Within DFT-LDA, Ti6Ni7Ga16 (space group Fm-3m) is found to have a DOS within ~0.4 eV of EF of 0.442 states/eV per atom.

Ru substituting for Ir in IrCu6Al (space group P4/mmm) (1 in 4) was studied in DFT-LDA, where its DOS within ~0.4 eV of EF equals 0.376 states/eV per atom.

RuVO4 (space group P21/c) was studied in r²SCAN, where its DOS within ~0.4 eV of EF equals 0.785 states/eV per atom.

Within GGA-PBEsol, C6 Hf5 Nb1 (space group P3̄m1, No. 164) is found to have a DOS within ~0.4 eV of EF of 0.210 states/eV per atom.